antipolar orthorhombic Pbca ZrO2 with a gadolinium cation fraction of 6.25% and a compensating oxygen-vacancy concentration of 1.56% of O sites, in-plane lattice fixed to the polar phase's (111) plane at -1% biaxial strain, most stable orientation of this phase, one Zr30Gd2O63 special quasirandom structure / r2SCAN+rVV10 / Gd effective coordination number 6.4 / mean bond distance of Gd to its bonded neighbours 2.285 Å / Zr effective coordination number 6.7 / mean bond distance of Zr to its bonded neighbours 2.142 Å / O effective coordination number 3.4 / mean bond distance of O to its bonded neighbours 2.145 Å
Gd,Si-codoped t-HfO2 (P42/nmc) with 6.25% Gd and 3.12% Si on the cation sublattice and 1.56% of O sites vacant for charge compensation, fully relaxed, single Hf29Gd2SiO63 SQS / r2SCAN+rVV10 (remark: the tetragonal cell is distorted, and is tetragonal only on average; the atoms moved further after the cell was relaxed, which leaves some stress) / Gd effective coordination number 7.9 / mean bond distance of Gd to its bonded neighbours 2.352 Å / Hf effective coordination number 6.6 / mean bond distance of Hf to its bonded neighbours 2.129 Å / Si effective coordination number 4.0 / mean bond distance of Si to its bonded neighbours 1.661 Å
HfO2 + 12.5 at.% Gd + 12.5 at.% Ta (cation basis), orthorhombic Pbca, antipolar, fully relaxed, single Hf24Gd4Ta4O64 SQS / r2SCAN+rVV10 / Gd effective coordination number 6.8 / mean bond distance of Gd to its bonded neighbours 2.282 Å / Hf effective coordination number 6.8 / mean bond distance of Hf to its bonded neighbours 2.137 Å / Ta effective coordination number 6.6 / mean bond distance of Ta to its bonded neighbours 2.047 Å
Pca2₁ ZrO2 with 18.8% Gd on cation sites, compensated by vacancies on 4.69% of O sites, fully relaxed, single Zr26Gd6O61 SQS / r2SCAN+rVV10 (remark: the polar phase is strongly distorted; a more distorted form of the stress-free polar phase is lower) / Gd effective coordination number 6.4 / mean bond distance of Gd to its bonded neighbours 2.310 Å / Zr effective coordination number 6.5 / mean bond distance of Zr to its bonded neighbours 2.144 Å / O effective coordination number 3.4 / mean bond distance of O to its bonded neighbours 2.164 Å
Pca2₁ HfO2 with 12.5% Gd on cation sites, compensated by vacancies on 3.12% of O sites, (001)-oriented film at 0% biaxial strain, single Hf28Gd4O62 special quasirandom structure / r2SCAN+rVV10 / Gd effective coordination number 6.8 / mean bond distance of Gd to its bonded neighbours 2.317 Å / Hf effective coordination number 6.5 / mean bond distance of Hf to its bonded neighbours 2.125 Å / O effective coordination number 3.3 / mean bond distance of O to its bonded neighbours 2.138 Å
monoclinic (P21/c) Hf0.5Zr0.5O2 with Gd on 6.25% of the cation sites and compensating vacancies on 1.56% of the O sites, clamped to the polar phase's (001) plane at +1% biaxial strain, in its own lowest orientation, one quasi-random Hf15Zr15Gd2O63 cell / r2SCAN+rVV10 / Gd effective coordination number 6.8 / mean bond distance of Gd to its bonded neighbours 2.301 Å / Hf effective coordination number 6.6 / mean bond distance of Hf to its bonded neighbours 2.130 Å / Zr effective coordination number 6.6 / mean bond distance of Zr to its bonded neighbours 2.145 Å
Gd,Nb-codoped polar orthorhombic HfO2 (Pca2₁) with 3.12% Gd and 3.12% Nb on the cation sites, fully relaxed, single Hf30GdNbO64 SQS / r2SCAN+rVV10 / Gd effective coordination number 6.8 / mean bond distance of Gd to its bonded neighbours 2.283 Å / Hf effective coordination number 6.8 / mean bond distance of Hf to its bonded neighbours 2.132 Å / Nb effective coordination number 6.5 / mean bond distance of Nb to its bonded neighbours 2.046 Å
t-HfO2:Gd (P42/nmc) with 6.25% Gd on the cation sublattice and 1.56% charge-compensating V_O on the O sublattice, in-plane lattice fixed to the polar phase's (111) plane at -3% biaxial strain, most stable orientation of this phase, one Hf30Gd2O63 special quasirandom structure / r2SCAN+rVV10 (remark: the tetragonal cell is distorted, and is tetragonal only on average) / Gd effective coordination number 7.4 / mean bond distance of Gd to its bonded neighbours 2.335 Å / Hf effective coordination number 6.3 / mean bond distance of Hf to its bonded neighbours 2.118 Å / O effective coordination number 3.3 / mean bond distance of O to its bonded neighbours 2.128 Å
Gd,Si-codoped polar orthorhombic (Pca2_1) ZrO2 with Gd on 12.5% and Si on 6.25% of the cation sites and compensating vacancies on 3.12% of the O sites, fully relaxed, single Zr26Gd4Si2O62 SQS / r2SCAN+rVV10 (remark: the polar phase is strongly distorted) / Gd effective coordination number 6.9 / mean bond distance of Gd to its bonded neighbours 2.323 Å / Zr effective coordination number 6.3 / mean bond distance of Zr to its bonded neighbours 2.133 Å / Si effective coordination number 4.3 / mean bond distance of Si to its bonded neighbours 1.707 Å
antipolar orthorhombic ZrO2 (space group Pbca) in which gadolinium and scandium substitute for 3.12% and 3.12% of the cations, respectively, and 1.56% of the oxygen sites are left empty to compensate, fully relaxed, single Zr30GdScO63 SQS / r2SCAN+rVV10 / Gd effective coordination number 6.0 / mean bond distance of Gd to its bonded neighbours 2.287 Å / Zr effective coordination number 6.7 / mean bond distance of Zr to its bonded neighbours 2.146 Å / Sc effective coordination number 6.8 / mean bond distance of Sc to its bonded neighbours 2.171 Å
monoclinic ZrO2 of space group P21/c doped with Gd (12.5% of cation sites) and Ti (6.25% of cation sites), compensated by vacancies on 3.12% of O sites, fully relaxed, single Zr26Gd4Ti2O62 SQS / r2SCAN+rVV10 / Gd effective coordination number 6.4 / mean bond distance of Gd to its bonded neighbours 2.289 Å / Zr effective coordination number 6.5 / mean bond distance of Zr to its bonded neighbours 2.139 Å / Ti effective coordination number 5.2 / mean bond distance of Ti to its bonded neighbours 1.954 Å
non-polar orthorhombic (Pbcn) HfO2 with Gd on 6.25% of the cation sites, Ce on 3.12% of the cation sites and compensating vacancies on 1.56% of the O sites, stress-free, one quasi-random Hf29Gd2CeO63 cell / r2SCAN+rVV10 / Gd effective coordination number 6.3 / mean bond distance of Gd to its bonded neighbours 2.313 Å / Hf effective coordination number 5.7 / mean bond distance of Hf to its bonded neighbours 2.076 Å / Ce effective coordination number 6.3 / mean bond distance of Ce to its bonded neighbours 2.268 Å
polar orthorhombic (Pca21) HfO2 with Gd on 6.25% of the cation sites and Ta on 6.25% of the cation sites, stress-free, one quasi-random Hf28Gd2Ta2O64 cell / r2SCAN+rVV10 / Gd effective coordination number 6.8 / mean bond distance of Gd to its bonded neighbours 2.285 Å / Hf effective coordination number 6.7 / mean bond distance of Hf to its bonded neighbours 2.132 Å / Ta effective coordination number 6.6 / mean bond distance of Ta to its bonded neighbours 2.045 Å
ZrO2 + 6.25 at.% Gd + 6.25 at.% Nb (cation basis), orthorhombic Pbca, antipolar, fully relaxed, single Zr28Gd2Nb2O64 SQS / r2SCAN+rVV10 / Gd effective coordination number 6.9 / mean bond distance of Gd to its bonded neighbours 2.295 Å / Zr effective coordination number 6.8 / mean bond distance of Zr to its bonded neighbours 2.150 Å / Nb effective coordination number 6.7 / mean bond distance of Nb to its bonded neighbours 2.054 Å
monoclinic ZrO2 of space group P21/c doped with Gd (6.25% of cation sites) and Ge (3.12% of cation sites), compensated by vacancies on 1.56% of O sites, fully relaxed, single Zr29Gd2GeO63 SQS / r2SCAN+rVV10 / Gd effective coordination number 6.6 / mean bond distance of Gd to its bonded neighbours 2.289 Å / Zr effective coordination number 6.6 / mean bond distance of Zr to its bonded neighbours 2.139 Å / Ge effective coordination number 4.6 / mean bond distance of Ge to its bonded neighbours 1.855 Å
antipolar orthorhombic Hf0.5Zr0.5O2 (space group Pbca) in which yttrium and gadolinium substitute for 3.12% and 3.12% of the cations, respectively, and 1.56% of the oxygen sites are left empty to compensate, fully relaxed, single Hf15Zr15YGdO63 SQS / r2SCAN+rVV10 / Gd effective coordination number 6.0 / mean bond distance of Gd to its bonded neighbours 2.288 Å / O effective coordination number 3.4 / mean bond distance of O to its bonded neighbours 2.143 Å
HfO2 in the tetragonal P42/nmc phase with 3.12% gadolinium and 3.12% tantalum substitution on the cation sublattice, fully relaxed, single Hf30GdTaO64 SQS / r2SCAN+rVV10 (remark: the atoms moved further after the cell was relaxed, which leaves some stress) / Gd effective coordination number 7.7 / mean bond distance of Gd to its bonded neighbours 2.325 Å / Hf effective coordination number 6.5 / mean bond distance of Hf to its bonded neighbours 2.130 Å / Ta effective coordination number 5.4 / mean bond distance of Ta to its bonded neighbours 1.986 Å
P21/c Hf0.5Zr0.5O2 with 12.5% of the cations replaced by Gd and 12.5% by Ta, fully relaxed, single Hf12Zr12Gd4Ta4O64 SQS / r2SCAN+rVV10 / Gd effective coordination number 6.7 / mean bond distance of Gd to its bonded neighbours 2.275 Å / Hf effective coordination number 6.7 / mean bond distance of Hf to its bonded neighbours 2.132 Å / Zr effective coordination number 6.7 / mean bond distance of Zr to its bonded neighbours 2.142 Å
monoclinic Hf0.5Zr0.5O2 of space group P21/c doped with Gd (12.5% of cation sites) and Ge (6.25% of cation sites), compensated by vacancies on 3.12% of O sites, fully relaxed, single Hf13Zr13Gd4Ge2O62 SQS / r2SCAN+rVV10 / Gd effective coordination number 6.3 / mean bond distance of Gd to its bonded neighbours 2.286 Å / Hf effective coordination number 6.4 / mean bond distance of Hf to its bonded neighbours 2.116 Å / Zr effective coordination number 6.5 / mean bond distance of Zr to its bonded neighbours 2.137 Å
monoclinic Hf0.5Zr0.5O2 of space group P21/c doped with Gd (6.25% of cation sites) and Ga (6.25% of cation sites), compensated by vacancies on 3.12% of O sites, fully relaxed, single Hf14Zr14Gd2Ga2O62 SQS / r2SCAN+rVV10 / Gd effective coordination number 6.7 / mean bond distance of Gd to its bonded neighbours 2.308 Å / Hf effective coordination number 6.5 / mean bond distance of Hf to its bonded neighbours 2.115 Å / Zr effective coordination number 6.6 / mean bond distance of Zr to its bonded neighbours 2.139 Å
monoclinic ZrO2 of space group P21/c doped with Gd (6.25% of cation sites) and Sc (6.25% of cation sites), compensated by vacancies on 3.12% of O sites, fully relaxed, single Zr28Gd2Sc2O62 SQS / r2SCAN+rVV10 / Gd effective coordination number 6.7 / mean bond distance of Gd to its bonded neighbours 2.307 Å / Zr effective coordination number 6.6 / mean bond distance of Zr to its bonded neighbours 2.137 Å / Sc effective coordination number 5.8 / mean bond distance of Sc to its bonded neighbours 2.110 Å
Gd,Sc-codoped t-Hf0.5Zr0.5O2 (P42/nmc) with 6.25% Gd and 6.25% Sc on the cation sublattice and 3.12% of O sites vacant for charge compensation, fully relaxed, single Hf14Zr14Gd2Sc2O62 SQS / r2SCAN+rVV10 / Gd effective coordination number 7.9 / mean bond distance of Gd to its bonded neighbours 2.343 Å / Hf effective coordination number 6.7 / mean bond distance of Hf to its bonded neighbours 2.135 Å / Zr effective coordination number 6.7 / mean bond distance of Zr to its bonded neighbours 2.159 Å
ZrO2 + 12.5 at.% Gd + 12.5 at.% Nb (cation basis), orthorhombic Pbca, antipolar, fully relaxed, single Zr24Gd4Nb4O64 SQS / r2SCAN+rVV10 / Gd effective coordination number 6.8 / mean bond distance of Gd to its bonded neighbours 2.290 Å / Zr effective coordination number 6.8 / mean bond distance of Zr to its bonded neighbours 2.151 Å / Nb effective coordination number 6.5 / mean bond distance of Nb to its bonded neighbours 2.047 Å
Gd,Ga-codoped t-ZrO2 (P42/nmc) with 6.25% Gd and 6.25% Ga on the cation sublattice and 3.12% of O sites vacant for charge compensation, fully relaxed, single Zr28Gd2Ga2O62 SQS / r2SCAN+rVV10 / Gd effective coordination number 7.9 / mean bond distance of Gd to its bonded neighbours 2.353 Å / Zr effective coordination number 6.6 / mean bond distance of Zr to its bonded neighbours 2.149 Å / Ga effective coordination number 4.1 / mean bond distance of Ga to its bonded neighbours 1.893 Å
ZrO2:Gd (12.5 cat%) in the monoclinic P21/c phase with compensating V_O on 3.12% of sites, in-plane lattice fixed to the polar phase's (111) plane at +2% biaxial strain, most stable orientation of this phase, one Zr28Gd4O62 special quasirandom structure / r2SCAN+rVV10 / Gd effective coordination number 6.7 / mean bond distance of Gd to its bonded neighbours 2.316 Å / Zr effective coordination number 6.5 / mean bond distance of Zr to its bonded neighbours 2.135 Å / O effective coordination number 3.3 / mean bond distance of O to its bonded neighbours 2.146 Å
Hf0.5Zr0.5O2:Gd (12.5 cat%) in the monoclinic P21/c phase with compensating V_O on 3.12% of sites, in-plane lattice fixed to the polar phase's (001) plane at -2% biaxial strain, most stable orientation of this phase, one Hf14Zr14Gd4O62 special quasirandom structure / r2SCAN+rVV10 / Gd effective coordination number 6.6 / mean bond distance of Gd to its bonded neighbours 2.292 Å / Hf effective coordination number 6.4 / mean bond distance of Hf to its bonded neighbours 2.101 Å / Zr effective coordination number 6.5 / mean bond distance of Zr to its bonded neighbours 2.118 Å
Hf0.5Zr0.5O2 in the tetragonal P42/nmc phase with 3.12% gadolinium and 3.12% tantalum substitution on the cation sublattice, fully relaxed, single Hf15Zr15GdTaO64 SQS / r2SCAN+rVV10 / Gd effective coordination number 7.7 / mean bond distance of Gd to its bonded neighbours 2.323 Å / Hf effective coordination number 6.5 / mean bond distance of Hf to its bonded neighbours 2.139 Å / Zr effective coordination number 6.6 / mean bond distance of Zr to its bonded neighbours 2.152 Å